Within DFT (r2SCAN), the Σ7 (21-30)[0001] symmetric tilt grain boundary in hcp Ru is found to have a d_min(Ru-Ru) of 2.38 Å.